Compound  Symmetry  System  Theory  Remark  Result
MgScSn2  P4/mmm  -  DFT-PBEsol  -  incompressibility 64 GPa
LiNbO2  P63/mmc  +0.8% biaxial strain in the (11-20) plane  r2SCANh  -  theoretical Eg (direct) 2.302 eV
η-Ti3N2  R-3m  -  mBEEF  -  atomic volume 11 Å³/atom
Sc2AsSe  P4/mmm  -  DFT-PBEsol  -  ΔHf -1.6 eV atom⁻¹
Y2SbSe  R-3m  -  DFT-PBEsol  -  ΔHf -1.5 eV atom⁻¹
RbTlPdF3Br  Pm  -  DFT-r2SCAN  -  ΔHf -1.8 eV atom⁻¹
BiIn2ScTe6  Cm  -  r2SCAN+D3(BJ)  without LO-TO splitting  highest phonon wavenumber at q = 0 (without LO–TO splitting) 222 cm-1
NaSrTeI  R3m  -  mTASK  -  mh* (harmonic average over directions) 1.103 m0
SnPtS4  P3m1  m/n superlattice, m = 2, n = 2  r2SCAN+D3(BJ)  -  κl,avg (300 K) 36.12 W/mK; κL perpendicular to c at room temperature 53.64 W/mK; κL,c(300 K) 1.081 W/mK; lattice thermal conductivity (κxx + κyy + κzz)/3 at room temperature with one isotope per element 37.49 W/mK
Y2CoGe3  Cm  -  DFT-r2SCAN  -  room-temperature resistivity 93 uOhm cm
CsNdS2  P63/mmc  biaxially strained by +3% in the (0001) plane  DFT-r2SCAN  -  magnetic moment 0.8 Bohr magnetons per atom
YAl  Pm-3m  -  BEEF-vdW  -  atomic volume 23 Å³/atom
InBP2  R3m  -  PET-OMAD-S (machine-learned potential)  -  G_Hill 44.53 GPa; E_VRH 114.3 GPa; elastic modulus C11 125.2 GPa; elastic modulus C12 50.12 GPa; elastic modulus C13 61.62 GPa; elastic modulus C33 230.3 GPa
NaIrTe2  P63/mmc  -  MS1  -  atomic volume 26 Å³/atom
HfTiNbGa  P4mm  -  MACE-MPA-0 (machine-learned potential)  without LO-TO splitting  highest phonon wavenumber at q = 0 (without LO–TO splitting) 216 cm-1
hexagonal lanthanum oxide  P-3m1  -1.5% axial strain in the [1-100] direction  DFT (LDA)  -  energy difference ΔE with respect to the unstrained lattice 1.285 meV/atom; uniaxial tensile stress (negative in compression) -1.716 GPa
Sc3As2Bi  P-3m1  -  PBEsol+U+SOC  -  theoretical VBM–CBM gap 0.0 eV
ZrAuAl  F-43m  -  DFT-HSE06  -  theoretical Eg (direct) 0.869 eV
TaMoIr2  Pmmm  -  DFT-r2SCAN  -  atomic volume 15 Å³/atom
CsHO  Cmc21  biaxially strained by +3% in the (001) plane  DFT-PBEsol  -  atomic volume 18 Å³/atom
In2Ga2BAs5  I-4m2  +4.5% uniaxial strain along [110], other dimensions held  GFN1-xTB (tight binding)  without LO-TO splitting  highest phonon wavenumber at q = 0 (without LO–TO splitting) 499 cm-1
BaAg2Sn2  I4/mmm  +1.5% biaxial strain in the (100) plane, other dimensions held  DFT-r2SCAN  -  N(E) within ~0.2 eV of EF 0.368 states/eV per atom; energy difference ΔE with respect to the unstrained lattice 4.879 meV/atom; direction-averaged in-plane stress σip (positive for tension) 1.841 GPa
In2Ga6Se7S  P3m1  -  PET-MAD-S 1.6+D3(BJ) (machine-learned potential)  -  lowest optical phonon frequency at Γ (imaginary shown as negative) 12.42 cm-1
AuGaSSe  I212121  -  DFT-PBEsol  without LO-TO splitting  highest phonon wavenumber at q = 0 (without LO–TO splitting) 327 cm-1